First-principles data

formula, space group, theory, result
Ge4Mn6ScSn2, P6/mmm, r2SCAN, electric field gradient Vzz at Sc -1.32 ×10²¹ V/m²; Sc quadrupolar asymmetry parameter ηQ 0.00; absolute value of eQV_zz/h at the scandium nucleus 7.02 MHz; Sc NQR frequency ν_NQR (highest line) 1.50 MHz; electric field gradient Vzz at Mn 3.88 ×10²¹ V/m²; Mn quadrupolar asymmetry parameter ηQ 0.92
GaRhZn4, C2/c, r2SCAN, electric field gradient Vzz at Rh 2.15 ×10²¹ V/m²; Rh quadrupolar asymmetry parameter ηQ 0.46; electric field gradient Vzz at Ga -12.8 ×10²¹ V/m²; Ga quadrupolar asymmetry parameter ηQ 0.38; absolute value of eQV_zz/h at the gallium nucleus 53.0 MHz; Ga NQR frequency ν_NQR (highest line) 27.1 MHz
Pd2SnY2, P4/mbm, r2SCAN, electric field gradient Vzz at Y 5.24 ×10²¹ V/m²; Y quadrupolar asymmetry parameter ηQ 0.28; electric field gradient Vzz at Pd 13.1 ×10²¹ V/m²; Pd quadrupolar asymmetry parameter ηQ 0.06; absolute value of eQV_zz/h at the palladium nucleus 208 MHz; Pd NQR frequency ν_NQR (highest line) 62.5 MHz
PtRu2Sc8, Imm2, r2SCAN, electric field gradient Vzz at Ru 8.86 ×10²¹ V/m²; Ru quadrupolar asymmetry parameter ηQ 0.22; absolute value of eQV_zz/h at the ruthenium nucleus 98.5 MHz; Ru NQR frequency ν_NQR (highest line) 29.3 MHz